Computed values

DFT (PBEsol) predicts that GaInO3 (I4/mcm) (external pressure of 5 GPa) has a hole effective mass mh* harmonically averaged over directions of 0.906 m_0. PBE+U gives rutile-type F2Ni (under biaxial strain of +1.6% in the (001) plane) (remark: doubtful) a hole effective mass mh* harmonically averaged over directions of 2.117 m_0. DFT (PBEsol) gives SrSnTi2O6 (P4/mmm) (at 8 GPa) (remark: doubtful) a hole effective mass mh* harmonically averaged over directions of 0.985 m_0. DFT-LDA predicts that Hf2S2Se4Zr (Cm) has a hole effective mass mh* harmonically averaged over directions of 0.269 m_0.